Simulation summary

ScInSb2Te6 (space group R3m, no. 160) by optB86b-vdW (remark: doubtful: it includes the strain energy of another functional's geometry) -> formation energy -0.41 eV per atom
ordered Cd0.5Zn0.5Au (space group P4/mmm, no. 123) by DFT-r2SCAN -> resistivity times mean free path, ρλ (in the basal plane) 9.029 10⁻¹⁶ Ω m², resistivity times mean free path, ρλ (along c) 9.047 10⁻¹⁶ Ω m²
PtAl (space group P4/nmm, no. 129) by DFT-PBEsol -> volume 14.6 Å³ per atom
Cd4PbS5 (space group R3m, no. 160) by DFT-r2SCAN -> volume 27.1 Å³ per atom
GaAl2N3 (space group I-4m2, no. 119), biaxially strained by -3% in the (001) plane by DFT-PBEsol -> energy relative to the unstrained cell 17.71 meV/atom, mean in-plane stress, positive in tension -9.058 GPa
PdAl (space group P213, no. 198), biaxially strained by +2% in the (001) plane by MS1 -> volume 14.6 Å³ per atom
BaNi2Pb2O7 (space group I4/mmm, no. 139), lattice fixed to that of BaNi2Sn2O7 by r²SCAN+rVV10 -> net magnetic moment 0.33 μB per atom
PbMg5Se6 (space group C2/m, no. 12) by SCAN+rVV10 -> mean electron effective mass 0.41 electron masses